Calculated properties

Q: What does RPBE on rescaled r2SCAN geometries give for brittle cleavage on a (001) plane containing an interstitial boron layer in molybdenum disilicide [I4/mmm] (C11b, B areal density 2.44 atoms/nm², i.e. 1 per 4 primitive cells of the cleavage plane, no net charge, cleavage between layers separated by 1.33 Å, symmetric Si termination) (remark: not checked against measurements)?
A: The change in unrelaxed cleavage energy per B atom with respect to the pristine crystal is -1.68 eV, the peak cohesive stress in unrelaxed cleavage, approximated by the stress at r2SCAN's peak-stress opening is 29.3 GPa and the relative change in maximum cleavage stress with respect to the pristine crystal, estimated at the separation where the r²SCAN traction peaks is -8.9 %.